Calculated properties

According to rev-vdW-DF2, Hf2W2SSe7 (P3m1) has an energy of formation of -0.8 eV per atom.
At the SCAN+rVV10 level, La₈AsP₃Sb₄ (I4/mmm, no. 139) (remark: doubtful: it includes the strain energy of another functional's geometry) shows an energy of formation of -1.5 eV per atom.
According to PBEsol, Au2TeS (Cmc21) has an energy of formation of 0.1 eV per atom.
According to r²SCAN, BaSrYTaO₆ (I4̄, no. 82) has an energy of formation of -3.5 eV per atom.
According to r²SCAN, AlGa (R-3m) has an energy of formation of 0.1 eV per atom.
According to r²SCAN, Rb₂MoF₆ (P3̄m1, no. 164) has an energy of formation of -3.0 eV per atom.
At the PBEsol level, CaCoC (P4/nmm, no. 129) shows an energy of formation of -0.2 eV per atom.
According to r²SCAN, PbCdSnS₃ (Imm2, no. 44) has an energy of formation of -0.6 eV per atom.
According to r²SCAN, K₂Ag₃Br₅ (C2/m, no. 12) has an energy of formation of -1.1 eV per atom.
According to r²SCAN, KLiNb₂S₆ (R3, no. 146) has an energy of formation of -1.2 eV per atom.
At the PBEsol level, Hf₅Zn₄Al (P4/mmm, no. 123) shows an energy of formation of -0.2 eV per atom.
At the HSE06 level, Li₂PbF₆ (P321, no. 150) (remark: doubtful: it includes the strain energy of another functional's geometry) shows an energy of formation of -2.5 eV per atom.
According to HSE06, ordered PbS₀.₂Se₀.₈ (C2/m, no. 12) has an energy of formation of -0.6 eV per atom.
According to MS-B86bl, Hf₃Cr₂C₂N₃ (R3m, no. 160) (remark: doubtful: it includes the strain energy of another functional's geometry) has an energy of formation of -0.9 eV per atom.
At the PET-OMAD-S (machine-learned potential) level, BaSrPt₂Pb₆ (Amm2, no. 38) shows an energy of formation of -0.4 eV per atom.
At the r²SCAN level, Na3Cu3P2S8 (P1) shows an energy of formation of -0.7 eV per atom.